DFT results

According to r2SCAN meta-GGA, trigonal Ba<sub>3</sub>In<sub>2</sub>Pd<sub>4</sub>Zn<sub>2</sub> (space group P-3m1) has an ε<sub>1</sub> at 633 nm of -7.4 and an absorptive part ε<sub>2</sub> of the complex permittivity for 633 nm light of 15.
At the r2SCAN meta-GGA level, DyCoC₂ (space group Amm2) shows an ε<sub>1</sub> at 633 nm of 5.0 and an absorptive part ε<sub>2</sub> of the complex permittivity for 633 nm light of 12.
At the r2SCAN meta-GGA level, SrCu4Au8 (space group I4/mmm) shows an ε<sub>1</sub> at 633 nm of -11 and an absorptive part ε<sub>2</sub> of the complex permittivity for 633 nm light of 11.
According to r2SCAN meta-GGA, Lu3Os4Si13 (space group Pm-3n) has an ε<sub>1</sub> at 633 nm of 18 and an absorptive part ε<sub>2</sub> of the complex permittivity for 633 nm light of 19.
According to r2SCAN meta-GGA, tetragonal InNi<sub>4</sub>Sn<sub>3</sub>Sr<sub>2</sub> (space group P-4m2) has an ε<sub>1</sub> at 633 nm of -7.0 and an absorptive part ε<sub>2</sub> of the complex permittivity for 633 nm light of 11.
According to r2SCAN meta-GGA, tetragonal LaOsSi<sub>3</sub> (space group I4mm) has an ε<sub>1</sub> at 633 nm of 2.9 and an absorptive part ε<sub>2</sub> of the complex permittivity for 633 nm light of 27.
According to r2SCAN meta-GGA, rhombohedral AgBa<sub>3</sub>Pt<sub>8</sub> (space group R3m) has an ε<sub>1</sub> at 633 nm of 0.60 and an absorptive part ε<sub>2</sub> of the complex permittivity for 633 nm light of 25.
At the r2SCAN meta-GGA level, cubic Cd<sub>2</sub>NaPt (space group Fm-3m) shows an ε<sub>1</sub> at 633 nm of -12 and an absorptive part ε<sub>2</sub> of the complex permittivity for 633 nm light of 6.5.